Simulation summary

compound & symmetry & system & functional & remark & result \\
\hline
Al3 Co2 Fe7 & Immm & Immm ordering, 67% unlike pairs & LDA & doubtful: it includes the strain energy of another functional's geometry & formation energy from the elements -0.2 eV atom⁻¹ \\
Ag1 La1 Ni4 & F$\bar{4}$3m & in the LaPt$_4$Ag lattice & OFR2 & - & N(E) within ~0.2 eV of E$_F$ 1.149 states/eV per atom; spin polarization P close to the Fermi level -59.33 %; maximum local spin moment 0.406 μ_B \\
C$_8$H$_8$N$_2$O$_2$ & C2/c & at 1.5 GPa & HSE06+D3(BJ) & - & average electron effective mass 1.76 mₑ \\
Cd1 Pd2 Zn1 & Fm$\bar{3}$m & - & MACE-MPA-0 (machine-learned potential) & - & average volume per atom 16 Å^3/atom \\
N4 Pd1 Pt1 Y4 & Cmmm & - & r2SCAN & - & average volume per atom 15 Å^3/atom \\
F12 Fe1 Mn3 Sn2 & C2 & - & r2SCAN & - & magnetic moment 1.1 μ_B/atom \\
C$_4$H$_8$N$_2$Se$_4$ & C2/m & - & rVV10 & without LO-TO splitting & highest-frequency Γ mode without LO–TO splitting 3095 cm⁻¹ \\
Pt1 V1 & P4/nmm & - & PBEsol & - & formation energy from the elements -0.4 eV atom⁻¹ \\
Al1 C2 Ru1 Zr4 & P$\bar{6}$m2 & - & PET-MAD-S 1.6 (machine-learned potential) & without LO-TO splitting & highest-frequency Γ mode without LO–TO splitting 525 cm⁻¹ \\
2H-CuAlO$_2$ & - & - & HSE06+BSE & - & lowest direct exciton binding energy 0.607 eV; optical gap (lowest bright exciton) 3.584 eV; optical absorption threshold at 10 per micron 3.358 eV; R(589 nm) 17.81 %; index of refraction at 589 nm 2.460 \\
high-pressure cubic PdF$_2$ & - & - & PBEsol & - & N(E) within ~0.4 eV of E$_F$ 0.717 states/eV per atom \\
Ga2 In2 P1 Sb3 & R3m & - & PET-OMAD-S (machine-learned potential) & - & G$_H$ 21.53 GPa; E$_{VRH}$ 56.18 GPa; c$_{11}$ 78.44 GPa; c$_{12}$ 32.09 GPa; c$_{13}$ 29.25 GPa; c$_{33}$ 93.94 GPa \\
Pd1 Pt1 Ta6 & Pm$\bar{3}$ & - & TPSS & - & N(E) within ~0.2 eV of E$_F$ 1.069 states/eV per atom \\
Li3 Nb1 S2 Se2 & Cc & - & MACE-MPA-0+D3(BJ) (machine-learned potential) & - & formation energy from the elements -1.1 eV atom⁻¹ \\
Co2 Cu1 Sn4 & C2/m & - & r2SCAN & - & N(E) within ~0.2 eV of E$_F$ 0.664 states/eV per atom \\
K2InBiI6 & R3 & - & PBEsol & - & formation energy from the elements -1.0 eV atom⁻¹ \\